First-principles data

With PBE+D3(BJ), we obtain for a neutral missing Mg atom in rhombohedral ordered Mg0.5Zn0.5O (R-3m, rhombohedral) (28-atom supercell, referenced to the pure elements) a formation energy of 7.92 eV.

With RPBE, we obtain for a neutral Si vacancy (site 10 of 11) in Ge3Si11 (Cm) (56-atom cell, Ge-rich) (remark: doubtful: it includes the strain energy of another functional's geometry) a formation energy of 3.22 eV.

With DFT (PBE), we obtain for a neutral Al vacancy (site 1 of 2) in InGaAl2O6 (R3) (40-atom cell, from the pure elements) a formation energy of 11.78 eV.

Calculations on the neutral Al self-interstitial in triclinic ordered AlP0.2As0.6Sb0.2 (P1, triclinic) (30-atom supercell, referenced to the pure elements) with DFT (PBEsol) yield a formation energy of 2.61 eV.

Calculations on a neutral Ni vacancy (10-fold site) in Th2Ni17 (P63/mmc) (38-atom cell, Th-rich) with r2SCAN meta-GGA yield a formation energy of 1.36 eV.

Calculations on the neutral S self-interstitial in trigonal ordered Mg0.25Cd0.25Zn0.5S (P3m1, trigonal) (+1.5% biaxial (0001) strain, 32-atom supercell, elemental reference states) with SevenNet-0+D3(BJ) (machine-learned potential) (remark: doubtful) yield a formation energy of 1.06 eV.

Calculations on a neutral missing Rb atom in rhombohedral ordered Rb0.5K0.5H (R-3m, rhombohedral) (28-atom supercell, referenced to the pure elements) with PBE+D3 (remark: doubtful: it includes the strain energy of another functional's geometry) yield a formation energy of 3.08 eV.

Calculations on a neutral missing Al atom in cubic ordered Sc0.25Al0.75N (Pm-3m, cubic) (32-atom supercell, referenced to the pure elements) with PET-OMat-S (machine-learned potential) yield a formation energy of 6.52 eV.

With MACE-MPA-0 (machine-learned potential), we obtain for a neutral missing Cd atom (site 4 of 6) in monoclinic Cd3SSe2 (Cm, monoclinic) (36-atom supercell, referenced to the pure elements) a formation energy of 2.18 eV.

Calculations on the neutral O self-interstitial in monoclinic TaNbO3 (Cm, monoclinic) (30-atom supercell, referenced to the pure elements) with DFT (PBEsol) (remark: doubtful: a reported test of magnetic order or of stability may not show what is said of it) yield a formation energy of -0.07 eV.

With DFT (PBE), we obtain for a neutral missing Mn atom in tetragonal MnCoNi6 (P4/mmm, tetragonal) (32-atom supercell, referenced to the pure elements) a formation energy of 1.83 eV.

With MACE-MPA-0+D3(BJ) (machine-learned potential), we obtain for a neutral missing Se atom (site 2 of 2) in trigonal SnSSe (P3m1, trigonal) (24-atom supercell, referenced to the pure elements) a formation energy of 1.38 eV.

Calculations on a neutral Bi-on-Te antisite defect (6-fold site) in rhombohedral dibismuth tritelluride (R-3m, rhombohedral) (Te-rich limit, 35-atom supercell) with PBE+D3(BJ) yield a formation energy of 1.83 eV.

Calculations on a neutral missing Se atom (site 1 of 3) in trigonal ordered GaSe0.75S0.25 (P3m1, trigonal) (32-atom supercell, referenced to the pure elements) with MACE-MPA-0+D3(BJ) (machine-learned potential) yield a formation energy of 2.88 eV.

Calculations on a neutral missing S atom (site 3 of 3) in hexagonal La3AgGeS7 (P6_3, hexagonal) (24-atom supercell, referenced to the pure elements) with revPBE+D3(BJ) yield a formation energy of 2.24 eV.

With r2SCAN meta-GGA, we obtain for a neutral N interstitial in PtAu (R-3m) (32-atom cell, Au-rich) a formation energy of 2.10 eV.

With PET-OMat-S (machine-learned potential), we obtain for a neutral Ru-on-Al antisite defect in tetragonal LaRu2Al2B (P4/mmm, tetragonal) (24-atom supercell, referenced to the pure elements) a formation energy of 2.07 eV.

With LAK, we obtain for a neutral interstitial C atom in trigonal PdNiP (P31m, trigonal) (27-atom supercell, referenced to the pure elements) (remark: doubtful: it includes the strain energy of another functional's geometry) a formation energy of 5.18 eV.

Calculations on a neutral Se-on-W antisite defect (next to 5 Se and 1 Te) in monoclinic ordered W0.5Mo0.5Se1.75Te0.25 (Pm, monoclinic) (24-atom supercell, referenced to the pure elements) with PBE+D3(BJ) yield a formation energy of 4.35 eV.

With DFT-LDA, we obtain for a neutral missing Te atom (next to 3 Sb) in rhombohedral SnBiSbTe4 (R3m, rhombohedral) (28-atom supercell, referenced to the pure elements) (remark: doubtful: it includes the strain energy of another functional's geometry) a formation energy of 1.83 eV.

Calculations on a neutral missing Rb atom in rhombohedral KRbSn2O3 (R-3m, rhombohedral) (28-atom supercell, referenced to the pure elements) with DFT-LDA yield a formation energy of 3.06 eV.

Calculations on a neutral Sn-on-Cd antisite defect in hexagonal Pt2CdSn (P-6m2, hexagonal) (32-atom supercell, referenced to the pure elements) with SevenNet-l3i5 (machine-learned potential) yield a formation energy of -0.81 eV.

With r2SCAN meta-GGA, we obtain for a neutral missing Sb atom (site 2 of 2) in cubic Mg3Sb2P4 (P-43m, cubic) (36-atom supercell, referenced to the pure elements) a formation energy of -0.19 eV.

Calculations on a neutral interstitial C atom in trigonal Ti3Co3Ge2Si (P3, trigonal) (27-atom supercell, referenced to the pure elements) with r2SCAN meta-GGA (remark: doubtful: it includes the strain energy of another functional's geometry) yield a formation energy of 1.00 eV.